First-principles data

| Compound | Case | Theory | Remark | O 1s core-level binding energy (CLBE, from the surface's pre-adsorption vacuum level, aligned to one measured peak) [eV] | Oxygen 1s core-electron binding energy shift (ΔCEBE) from the same level in the substrate [eV] |
|---|---|---|---|---|---|
| α-cristobalite SiO2(101) with 4.9 single silanols per nm² | O atom (in C2H6ClO3Si; bonded to 2 O) of the adsorbed product of the step O-SiMe2Cl* + O3 → O-SiMeCl(OOOMe)* (earlier: SiMe2Cl2 binds at O-H and loses Cl as HCl), coverage 0.61 per nm² | HSE06 ΔSCF on r2SCAN+rVV10 geometries | its lab check passed, but had no case like this; the product may have lower forms; less sure, as electrons probably drifted into a level that the hole pulls down | 541.08 | 3.13 |
| hydroxylated m-ZrO2(-111) at a bridging OH coverage of 4.5 nm⁻² | surface O atom (bonded to Zr, and to Zr of the adsorbate; accepting an H bond from O; 0.3 Å above the adsorbate-free surface's top heavy atom) beside the adsorbed product of the step O-Zr(C5H5)(NMe2)2* → O-Zr(C5H5)(NMeCH2)* + HNMe2 (earlier: ZrCp(NMe2)3 binds at O-H and loses NMe2 as HNMe2), adsorption density 0.75 nm⁻² | HSE06 ΔSCF on r2SCAN+rVV10 geometries | its lab check passed, but had no case like this; the product may have lower forms | 533.90 | -0.73 |
| anatase TiO2(101) fluorinated to 5.2 terminal and 5.2 bridging F per nm² | O atom (bonded to H and C, and to Ti of the surface; donating an H bond to F) of intact adsorbed MeOH, adsorption density 0.86 nm⁻² | PBEsol ΔSCF on r2SCAN+rVV10 geometries | its lab check passed, but had no case like this | 539.80 | 2.55 |
| hydroxylated (-111) surface of monoclinic HfO2 with 2.3 terminal and 2.3 bridging OH groups per nm² | surface O atom (bonded to H and Hf, and to Ta of the adsorbate; donating an H bond to O; 0.6 Å above the adsorbate-free surface's top heavy atom) beside reacted Ta(NtBu)(NEt2)3 (turned into C16H40N4Ta (with H from the slab, on O)), adsorption density 0.57 nm⁻² | HSE06 ΔSCF on r2SCAN+rVV10 geometries | its lab check passed, but had no case like this; other products may be lower | 535.95 | 0.76 |
| hydroxylated wurtzite ZnO(10-10) (OH_t 3.0 nm⁻², OH_br 3.0 nm⁻², H2O 3.0 nm⁻²) | surface O atom (bonded to H and 3 Zn; donating an H bond to O; 1.6 Å below the adsorbate-free surface's top heavy atom) beside reacted MoF6 (turned into F6MoO (with O from the slab, on Zn)), adsorption density 0.75 nm⁻² | PBEsol ΔSCF on r2SCAN+rVV10 geometries | its lab check passed, but had no case like this; other products may be lower | 537.02 | 1.97 |